| Compound | Symmetry | Case | Theory | Remark | Result | lab value |
|---|---|---|---|---|---|---|
| In5AlN6 | #25 | - | DFT-r2SCAN | - | frequency of the lowest Γ-point optical mode (negative values denote imaginary frequencies) 68.12 1/cm; orientation-averaged phonon thermal conductivity at room temperature 51.24 W/(m·K); orientation-averaged phonon thermal conductivity at room temperature for isotopically pure material 51.56 W/(m·K) | - |
| CdZn3Se4 | P-4m2 | - | DFT (LDA) | - | volume 23 Å³ per atom | - |
| RhPt | R-3m | - | HISS | - | density of states within about 0.2 eV of the Fermi energy 1.044 states/eV per atom; average vF 5.901 10⁵ m/s | - |
| tetragonal barium lead oxide | - | - | DFT-HSE06 | - | crystallographic density Dx 8.399 g cm⁻³; average nearest-neighbour interatomic distance 2.278 angstrom; lattice parameter a 5.990 angstrom; lattice parameter c 8.651 angstrom; mean distance between the lead site and the 6 closest atoms 2.157 angstrom | BaPbO3 (perovskite type): density 8.352 g/cm³ (X-ray cell volume) |
| ZnAl2SeTe3 | #1 | - | r2SCAN+SOC | - | E_form -0.7 eV/atom | - |
| Hg2Mg4SeTe5 | #156 | -0.8% axial strain in the [11-20] direction | PET-OMat-S (machine-learned potential) | without LO-TO splitting | highest optical phonon frequency at Γ 285 1/cm | - |
| CdO | Cmc21 | - | DFT-PBEsol | - | Debye temperature ΘD from the average sound velocity 209.6 K | CdO (NaCl structure, Fm-3m): Debye temperature 255 K (diffraction, neutral-atom scattering factors, X-ray Debye-Waller factors) |
| K2PbGeBr6 | #146 | external pressure of 3 GPa | DFT-HSE06 | - | calculated VBM–CBM gap 2.5 eV | - |
| rubidium hexafluoridobromate(V) | #166 | under biaxial strain of +3% in the (10-10) plane, other dimensions fixed | DFT-r2SCAN | - | frequency of the lowest Γ-point optical mode (negative values denote imaginary frequencies) -28.24 1/cm | - |
| Mg3ZnO4 | Pm | - | rigid-ion Morse (force field) | - | volume 12 Å³ per atom | - |
| Y2VSbO8 | #119 | - | PET-OMAD-S (machine-learned potential) | - | compression modulus 130 GPa | - |
| IrPt3Rh4 | #166 | external pressure of 4.5 GPa | DFT-PBEsol | - | density of states within about 0.2 eV of the Fermi energy 1.461 states/eV per atom | - |
| trigonal barium silicide | - | +3.6% [0001]/[1-100] shear strain | DFT-PBEsol | - | frequency of the lowest Γ-point optical mode (negative values denote imaginary frequencies) 130.0 1/cm; electron-phonon mass enhancement parameter λ 0.429; electronic mean free path at room temperature 7.654 nm | - |
| K2Sr2AsP | #115 | - | DFT-PBEsol | - | CBM effective mass 0.21 m₀ | - |
| ordered Hg0.2Zn0.8S | #82 | +1.6% equibiaxial strain in (001) | Stillinger-Weber (force field) | - | volume 21 Å³ per atom | - |
| ordered Cs0.6Li0.4I | #44 | - | DFT-PBEsol | - | calculated VBM–CBM gap 3.7 eV | - |
| Tl2Ga2S2TeSe | Pm | - | DFT-PBEsol | without LO-TO splitting | highest optical phonon frequency at Γ 342 1/cm | - |
| KAlSe2 | R-3m | - | BEEF-vdW | - | volume 25 Å³ per atom | - |
| Li4Sn2Se3STe2 | #1 | - | DFT-r2SCAN | - | frequency of the lowest Γ-point optical mode (negative values denote imaginary frequencies) 38.53 1/cm; mean high-frequency relative permittivity 5.537; n∞ (orientational average) 2.353 | - |
| RaSrSe2 | #166 | - | DFT-r2SCAN | - | CBM effective mass 0.42 m₀ | - |
| fluorite-type PtSn2 | - | - | DFT-r2SCAN | - | frequency of the lowest Γ-point optical mode (negative values denote imaginary frequencies) 128.2 1/cm; electron-phonon mass enhancement parameter λ 0.349; electronic mean free path at room temperature 13.74 nm | - |
| ordered Hg0.5Mg0.5Se | #26 | +1.2% equibiaxial strain in (001) | DFT-HSE06 | - | volume 28 Å³ per atom | - |
| In2AlGa3N6 | #1 | - | r2SCAN+D3(BJ) | - | calculated min. direct gap 1.505 eV | - |
| In3ScO6 | #148 | - | DSH | - | calculated min. direct gap 4.745 eV | - |
| ordered Hf2In0.5Ga0.5 | #12 | - | DFT-r2SCAN | doubtful: it relaxed to a cell whose proportions differ from the given one's by over 8% | frequency of the lowest Γ-point optical mode (negative values denote imaginary frequencies) 33.87 1/cm | - |
| HfSn3Se8 | P-3m1 | - | r2SCAN+D3(BJ) | - | E_form -0.7 eV/atom | - |
| CdInGaTe4 | #82 | - | DFT-HSE06 | - | calculated min. direct gap 1.777 eV; direction-averaged hole mass mh (harmonic mean) 0.267 m₀ | - |
| WMoO4 | Cmmm | -2.25% uniaxial strain along [001] | PBEsol+DMFT | - | maximum long-time d-shell magnetic moment in the paramagnetic phase 0.163 μ_B; maximum instantaneous local moment of a d shell 1.662 μ_B; quasiparticle mass enhancement 1.142 | - |
| Hf2SiGe3N8 | #12 | - | DFT-PBEsol | - | compression modulus 217 GPa | - |
| ordered MgSe0.5Te0.5 | #156 | - | DFT-PBEsol | - | C33 60.43 GPa; C44 11.34 GPa; ν (Hill average) 0.360; speed of sound (longitudinal, polycrystalline) 4.014 km/s; aggregate shear-wave velocity VS 1.877 km/s; Debye temperature ΘD from the average sound velocity 203.4 K | - |
| Pb4S2SeTe | #119 | - | DFT-PBEsol | - | volume 28 Å³ per atom | - |
| K2TlInO4 | #10 | - | r2SCAN+D3(BJ)-ATM | - | frequency of the lowest Γ-point optical mode (negative values denote imaginary frequencies) 94.99 1/cm; mean high-frequency relative permittivity 4.054; n∞ (orientational average) 2.013 | - |